amorphous InGaO_x (In/Ga = 1/1), In atom (neighbours O at 2.02, 2.11, 2.13, 2.16 and 2.22 Å; nearest metal In at 3.12 Å; 2.3 Å from the defect) at an O vacancy (charge +1; the missing O was bonded to 3 In and 1 Ga; nearest metals Ga at 1.8 Å, In at 2.3 Å, In at 2.6 Å, In at 2.7 Å and Ga at 3.6 Å) / HSE06 on r2SCAN geometries (remark: a learned potential made the glass; this form is never the stable one in HSE06) / s-projected atomic spin population (PAW sphere) 0.009 electrons / p component of the local spin magnetization in the PAW sphere 0.008 electrons / d-projected spin population within the atomic PAW sphere 0.007 electrons
N-doped amorphous In-Zn-O (one N_O, In:Zn = 1:3), at an O site originally bonded to Zn at 1.96 Å, Zn at 1.96 Å, Zn at 1.99 Å, In at 2.18 Å / r²SCAN (remark: a learned potential made the glass; not checked against measurements, and a related check on crystals missed; a single hole may be bound too weakly; one site in one model; may include the glass's own relaxation; in a larger cell the conduction band may take its electrons) / effective correlation energy U_eff 0.62 eV
gas-phase NH₂⁺ formation via e⁻ + Ga(NH₂)₃ → Ga(NH₂)₂ + NH₂⁺ + 2e⁻ / CCSD(T)//ωB97X-D3(BJ) (remark: not checked against measurements) / 0 K thermochemical limit for the reaction 15.01 eV
monoclinic (P21/c) HfO2 with Al on 18.8% of the cation sites and compensating vacancies on 4.69% of the O sites, stress-free, one quasi-random Hf26Al6O61 cell / r2SCAN+rVV10 / monoclinic angle β 99.5 ° / volume per cation site 33.23 Å³
amorphous InGaZnO4 of low density (5.53 g/cm³), O atom (neighbours Ga at 1.85 Å (which has 4 O), Zn at 1.89 Å (4 O), In at 2.10 Å (5 O)), defect-free, quenched sample 3, 1 eV broadening, energy scale calibrated to ZnO's measured peak / r2SCAN with half a core hole (remark: such values missed their lab check; a learned potential made the glass) / X-ray absorption onset E_onset at the O K edge (0.25 Mb criterion) 532.09 eV / centre of gravity of the oxygen K-edge X-ray absorption spectrum over 528–548 eV 538.95 eV / location of the 1st of 2 maxima in the O K-edge absorption cross-section 535.5 eV / O K-edge NEXAFS peak energy (2nd peak out of 2) 538.5 eV
Pca2₁ ZrO₂ with 6.25% Si on the cation sites, (001) film at -3% biaxial strain, one quasi-random Zr30Si2O64 cell, uniform polarization reversal with the polar and spacer layers swapping roles / r²SCAN (remark: not checked against measurements) / energy barrier for polarization reversal 46.4 meV per formula unit / ΔE(reversed − initial), same dopant site occupancy 0.0 meV per formula unit / ½ΔP on switching, c-axis component 55.5 μC/cm2
Hf in place of one Al atom in the top plane of the Al-terminated γ-TiAl(110) surface, indices of the four-atom cell / RPBE on rescaled rev-vdW-DF2 geometries (remark: the same calculation in rev-vdW-DF2 missed its lab check on pure metals) / formation energy of substitutional Hf on the Al site (referenced to the elemental solids) 1.00 eV / seg. energy (ref. like site at depth 5.5 Å, negative favors this site) -0.38 eV
amorphous oxide with a metal composition of In:Ga:Zn = 2:1:1, O atom (bonded to 2 In and 1 Ga; 3.90 Å from the defect) at interstitial H (charge -1; as a hydroxyl; nearest metals Ga at 2.5 Å, Ga at 2.6 Å, In at 2.8 Å, Ga at 3.1 Å and Ga at 3.1 Å) / r²SCAN (remark: such values missed their lab check; a learned potential made the glass; it may ionize in a larger cell; metals trap two of the electrons, and in HSE06 such forms are almost never as stable as charge +1; includes a lasting rearrangement of the glass) / ¹⁷O C_Q 5.19 MHz / quadrupolar asymmetry parameter η_Q 0.82
TaH3Cp2 adsorbed on Si-terminated TaSi2(10-12) / detailed balance with unit sticking on r2SCAN+rVV10//rev-vdW-DF2 (remark: the same calculation in rev-vdW-DF2 missed its lab check on binding energies) / log₁₀ of the desorption rate coefficient in s⁻¹ at 200 °C 1.8 / log₁₀ of the desorption rate coefficient in s⁻¹ at 300 °C 4.6 / log₁₀ of the desorption rate coefficient in s⁻¹ at 400 °C 6.4
Ruddlesden-Popper Ba2HfO4, (001) film at 0% biaxial strain, space group I4/mmm / DD-PBE0 on r2SCAN+rVV10 geometries (remark: not checked against measurements) / theoretical energy band gap 5.40 eV
Ga- and F-doped o-ZrO₂ (Pca2₁), Ga on 6.25% of cation sites and F on 3.12% of anion sites, stress-free, one quasi-random Zr30Ga2O62F2 cell, uniform polarization reversal with oxygen crossing the cation planes, through Pbcm / LDA (remark: the same calculation in r2SCAN+rVV10 missed its lab check; real films switch at far lower fields) / homogeneous-switching coercive field from the path's steepest slope, forward 12.6 MV/cm / intrinsic coercive field for backward switching, from the steepest slope of the energy path 12.5 MV/cm
TiN (100), bare, reaction C5H13O2Si* → C3H7* + C2H6O2Si* at a full inhibitor layer of trimethoxy(propyl)silane (bound by Si(nPr)(OMe)3 → SiC5H13O2* + CH3O*; 1.7 per nm²), 1.78 nm² cell / rev-vdW-DF2//r2SCAN+rVV10 (remark: r2SCAN+rVV10 missed its lab check on layers' densities and losses; the products may lie far above their lowest places) / ΔE_rxn to the adsorbed products 1.52 eV
heavily doped InAs (F-43m) with 3.12% substitution of In by Cd ([Cd] = 5.6×10²⁰ cm⁻³), periodic array of neutral dopants, at the undoped r2SCAN+rVV10 lattice, no spin-orbit coupling / LAK on r2SCAN geometries (remark: not checked against measurements) / Fermi velocity relative to that of the undoped band, corrected for supercell zone folding 0.99 / spectral weight of the band crossing E_F after unfolding 94 % / site-projected band weight on Cd (Fermi surface) 2.6 % / contribution of the replaced host atom to the band at the Fermi surface before doping 0.8 %
polar orthorhombic (Pca21) HfO2, (111) film at -2% biaxial strain, uniform polarization reversal through the tetragonal structure / HSE06 on r2SCAN+rVV10 geometries / theoretical energy band gap (at the transition state) 6.49 eV
(111)-oriented bixbyite In₂O₃ with a clean surface, reaction In(OCH3)2* + CH3OH(g) → In(OCH3)3* + H* (on O) at a top In atom (originally bonded to 5 O), 1.78 nm² cell / rev-vdW-DF2//r2SCAN+rVV10 (remark: not checked against measurements; a state may be metastable) / ligand-uptake reaction energy -0.67 eV
bare Mo(110) surface, reaction C3H10NSi* + H2 → C3H11NSi + H* at a full inhibitor layer of hexamethyldisilazane (bound by SiMe3(NHSiMe3) → SiC3H10N* + SiC3H9*; 1.3 per nm²), 1.54 nm² cell / rev-vdW-DF2//r2SCAN+rVV10 (remark: r2SCAN+rVV10 missed its lab check on layers' densities and losses; a barrierless path may exist; a higher saddle may lie on the way) / energy of the transition state with respect to the separated reactants 0.30 eV / largest barrier from a minimum on the path itself 1.80 eV
β-Si3N4(0001) with 6.0 NH2 and 6.0 NH per nm², reaction N-HfCl(NH2)2* + NH3 → N-Hf(NH2)3* + HCl (co-reactant's ligand exchange; following N-H* + HfCl4 → N-HfCl3* + HCl and then N-HfCl3* + NH3 → N-HfCl2(NH2)* + HCl and then N-HfCl2(NH2)* + NH3 → N-HfCl(NH2)2* + HCl; the grafted Hf is bonded to one N and three NH2 of the surface), 1.50 nm² cell / HSE06-D3(BJ)//r2SCAN+rVV10 (remark: r2SCAN+rVV10 missed its lab check on barriers) / E_a (relative to the adsorbed state) 0.90 eV / E_TS − E(separated reactants) 0.41 eV / reverse barrier height with respect to an intermediate 0.91 eV / energetic span of the reaction path, desorption included (largest rise from any state to a later one) 2.14 eV
gaseous FSO3H⁻, doublet, in loosely held pieces, anion of: fluorosulfonic acid / ωB97X-D3(BJ) / zero-point vibrational energy 0.644 eV / min. harmonic vib. freq. 31 cm-1 / highest harmonic frequency 3146 cm-1
O vacancy occupied by a single H atom in amorphous In-Ga-Zn-O (In:Ga:Zn = 2:3:1) / r²SCAN (remark: a learned potential made the glass; not checked against measurements) / reaction energy per H for filling the vacancy with H from H₂(g), standard deviation over sites (q = 0 empty, q = +1 filled, E_F at CBM) 0.37 eV / reaction energy per H for filling the vacancy with H from H₂(g), standard deviation over sites (q = +2 empty, q = +1 filled, E_F at CBM) 0.54 eV
diamond cubic elemental silicon (No. 227), chromium in an interstitial position, charge +1, 5 unpaired electrons, no free-carrier scattering / r2SCAN + T-matrix and Boltzmann transport (remark: this method missed its lab check on dopants that give free carriers; leaves out scattering by the defect's spin or reorientation) / critical defect concentration for a 10% drop in κ_L at 300 K 6.2e+18 cm⁻³ / critical defect concentration for a 50% drop in κ_L at 300 K 1.2e+20 cm⁻³
an O vacancy with added F near the interface of amorphous Al2O3 on amorphous InGaZnO4, 0.4 Å into the amorphous Al2O3 from interface 2 / HSE06 (remark: one site in one model; not checked against measurements) / E_bind of F (isolated-atom reference, positive = stable against loss of the atom), same charge +1 with and without the atom 6.34 eV
an isolated pair of neutral Cu and Zr atoms, lowest electronic state found, relative to the separate atoms / scalar-relativistic Hartree-Fock (remark: not checked against measurements) / pair potential V(r) at r = 2 Å 2.521 eV / pair potential V(r) at r = 2.2 Å 1.073 eV
MoSi₂ (moly disilicide) (No. 139), freestanding 0.78-nm-thick (001)-oriented thin film, 6 atomic layers, both faces Si-terminated and cut 1.29 Å above the next Mo layer, with 9.7 N atoms/nm² adsorbed in an ordered layer on the top face / PBEsol on rescaled r2SCAN geometries (remark: this method missed its lab check on elements' work functions) / (Φ_top + Φ_bottom)/2 4.58 eV
3-monolayer-thick MoSe₂ film stacked AbA/BcB/CbC from bottom to top, sites lettered from the bottom, anions in capitals / LDA (remark: not checked against measurements; the LDA lacks long-range dispersion) / layer-layer binding energy per vdW interface 13.32 meV/Å^2